First-principles data

Within optB88-vdW, In5GaN6 (Pmm2, no. 25) (+3% equibiaxial strain in (001)) is found to have a calculated energy band gap of 0.00 eV.
Within HSE06, Rb3As5O9 (P31m) is found to have a calculated energy band gap of 4.23 eV.